Q: What does LAK on r2SCAN geometries give for an O atom (bonded to 1 In, 1 Ga and 2 Zn; 2.66 Å from the defect) at an O vacancy holding one H (charge -1; as H on metal; the missing O was bonded to 2 In and 1 Ga; nearest metals In at 1.9 Å, Ga at 1.9 Å, In at 2.4 Å, Zn at 2.6 Å and Zn at 3.3 Å) in amorphous In-Ga-Zn oxide (In:Ga:Zn = 2:1:3) (remark: such values missed their lab check; a learned potential made the glass; it may ionize in a larger cell; metals trap two of the electrons, and in HSE06 such forms are almost never as stable as charge +1)?
A: The ¹⁷O quadrupolar coupling constant C_Q is 2.19 MHz.

Q: What does rev-vdW-DF2//r2SCAN+rVV10 give for the reaction I(g) → I(surface) on bare buckled-dimer Ge(100), p(2×2) cell, following iodine adsorption to 7.8 × 10¹⁴ cm⁻² (cell area 1.28 nm²) (remark: r2SCAN+rVV10 missed its lab check on metals; a rebuilt layer, which a real surface needn't reach)?
A: The cumulative average reaction energy up to this coverage, starting from zero is -2.27 eV.

Q: What does PBEsol give for the H adatom on the (110) surface of W (space group Im-3m, #229) (unreconstructed vicinal (5 4 -1) surface, steps along [1-11], terrace width 11.6 Å, one H per 8.2 Å of step length, H at a step site, bound to 2 step-edge W)?
A: The Δz above the unrelaxed step-edge atoms is 1.07 Å, the lateral distance from the unrelaxed step edge (positive towards the lower terrace) is 0.45 Å and the closest H-W contact is 1.89 Å.

Q: What does PBEsol on r2SCAN geometries give for a Cd atom occupying a Mo lattice site in CMo2 (space group Pbcn, #60) (remark: not checked against measurements)?
A: The solution energy of Cd relative to bulk Cd and bulk Mo is 2.89 eV.